We ran r²SCAN+rVV10 on the reaction O-H* + Zr(MeCp)2Me(OMe) → O-Zr(MeCp)2Me* + MeOH (first ligand exchange) on hydroxylated monoclinic ZrO2(-111), with 4.5 bridging OH per nm² (1.33 nm² cell) and found that its TS bond length of the new H-O bond is 1.15 Å, its TS bond length of the new Zr-O bond is 2.11 Å, its TS bond length of the scissile O-H bond is 1.26 Å, its TS bond length of the scissile Zr-O bond is 2.46 Å and its lower limit on νi of the TS imaginary mode is 668 cm⁻¹.